Computed values

Within r2SCAN+rVV10, the reaction MoO2Cl2 → MoOCl2* + O* on W(110) + (2×1)-O(3-fold hollow) at θ = 1/2 (1.13 nm² cell) (remark: a structure isn't fully relaxed) is found to have a Bader net atomic charge of the reacting W at the saddle point of 0.67 e and a Bader net atomic charge of the reacting Mo at the saddle point of 2.00 e.